{"formula": "tungsten interstitial in amorphous GeS2", "case": "charge +1, mean over cells' lowest sites", "xc": "r²SCAN", "remark": "this method missed its lab check; a learned potential made the glass; charge or spin leaves the guest in some cells; the guest binds to a flaw of the glass in some cells; an electronic state is unsure", "distance from W to its nearest neighbor [angstrom]": 2.15}